Formula	Symmetry	System	Functional	Bulk modulus B [GPa]
Ge3As2	C2/m	-	r2SCAN	35
GdOs2	P63/mmc	-	r2SCAN	216
Ti2Ga2Al3Ge	P4mm	-	r2SCAN	115
BaInGa	P63/mmc	-	r2SCAN	37
ZnSb2O4	P42/mbc	no spin	r2SCAN+U	54
trigonal bismuth mercury telluride Bi2HgTe3	P-3m1, No. 164	-	r2SCAN+rVV10	30
tetragonal U-Ni-Ga compound UNiGa5	P4/mmm, No. 123	-	r2SCAN	102
Ce4AuN4Br3	P4mm	-	r2SCAN	42
rhombohedral lanthanum thorium sulfide LaThS3	R3c, No. 161	-	r2SCAN+rVV10	68
triclinic Re3PS3	P-1, No. 2	-	r2SCAN	62
hexagonal Ti-Ni-Be compound Ti2Ni3Be	P6_3/mmc, No. 194	-	r2SCAN	180
rhombohedral mercury titanate	R3c, No. 161	-	PBE	120
tetragonal yttrium iron boride YFe2B2	I4/mmm, No. 139	spin-restricted	r2SCAN	126
stumpflite (PtSb)	-	-	r2SCAN	137
güggenite (Cu2MgO3)	-	-	PBE	96
La4SbTe7	P-4m2	-	r2SCAN	57
monoclinic ordered Rb0.5Na1.5PtC2	P2_1/m, No. 11	-	r2SCAN+rVV10	52
cubic europium iron hydride Eu2FeH6	Fm-3m, No. 225	-	r2SCAN	60
cubic W-Mn compound WMn2	Fd-3m, No. 227	-	PBE	303
K2PtCl6-type rubidium hexachlorozirconate	-	-	r2SCAN+rVV10	18
orthorhombic Cu-Be compound Cu2Be	Pnma, No. 62	spin-restricted	r2SCAN	158
orthorhombic scandium sesquisulfide (Sc2S3)	Fddd, No. 70	spin-restricted	r2SCAN	62
orthorhombic K3Zn(NO3)Cl4	Pnma, No. 62	-	r2SCAN+rVV10	20
NaIO2F2	Cmcm	-	PBE	25
trigonal magnesium aluminum germanide MgAl2Ge2	P-3m1, No. 164	-	r2SCAN	67
monoclinic magnesium tin fluoride MgSn2F6	P2_1/c, No. 14	-	r2SCAN	12
CaLu3N3	Pm-3m	no spin	r2SCAN	134
cubic La-Ir-Pb compound LaIr4Pb	F-43m, No. 216	-	r2SCAN	189
MgReO4	C2/m	-	r2SCAN	172
hexagonal hafnium rhenium carbide HfReC2	P6_3/mmc, No. 194	-	PBE	304
hexagonal Ti-Sn compound Ti2Sn	P6_3/mmc, No. 194	-	r2SCAN	122
monoclinic AlSbOF4	P2_1, No. 4	-	r2SCAN	27